Compound	Symmetry	Case	Functional	Remark	Result
Mo$_{3}$Al	Pm$\bar{3}$n, no. 223	Li-for-Al substitution (Li$_{\mathrm{Al}}$)	optB86b-vdW on r2SCAN geometries	not checked against measurements	Li impurity formation energy, referenced to bulk Li and bulk Al 1.97 eV
Pt interstitial in hydrogenated amorphous silicon carbonitride (a-SiCN:H, 39 at.% H)	-	charge -1, Fermi level at mid-gap, mean over cells' lowest sites	r2SCAN	not checked against measurements; the glass is a bond-switching model	solution energy relative to bulk Pt 1.64 eV; solution energy relative to a free Pt atom -4.02 eV
IrO2	P42/mnm	Rh on Ir's site	RPBE on r2SCAN geometries	not checked against measurements	Rh impurity formation energy, referenced to bulk Rh and bulk Ir -0.23 eV
Ni$_{2}$Al$_{3}$	P$\bar{3}$m1, no. 164	Re-for-Al substitution (Re$_{\mathrm{Al}}$), the lowest of the inequivalent sites	r2SCAN	not checked against measurements	Re impurity formation energy, referenced to bulk Re and bulk Al 2.61 eV
Ni3Al	Pm-3m	S trapped at a vacancy of Al, S next to 12 Ni, including the vacancy's formation, S taken from S2 gas, removed Al referred to the pure element	PBEsol on rescaled r2SCAN geometries	not checked against measurements; run without spin, though r2SCAN would give the crystal moments	heat of solution without zero-point correction 0.97 eV; dissolution energy with r2SCAN zero-point correction 0.98 eV
extra Ni atom in borophosphosilicate glass with 3 B and 2 P per 14 Si	-	charge +1, Fermi level at mid-gap, mean over cells' lowest sites	r2SCAN	not checked against measurements; the glass is a bond-switching model	solution energy relative to bulk Ni 1.64 eV; solution energy relative to a free Ni atom -2.95 eV
NiSi2	Fm-3m	W on Si's site, rich limits set by the pure elements or spontaneous vacancies, ignoring other compounds	optB86b-vdW on r2SCAN geometries	not checked against measurements	dissolution energy of W from bulk W (Ni-rich) 1.15 eV; dissolution energy of W from bulk W (Si-rich) 1.64 eV
RuSi	Pm-3m	Be on Ru's site, rich limits set by the pure elements or spontaneous vacancies, ignoring other compounds	r2SCAN	not checked against measurements	dissolution energy of Be from bulk Be (Ru-rich) 1.91 eV; dissolution energy of Be from bulk Be (Si-rich) 1.64 eV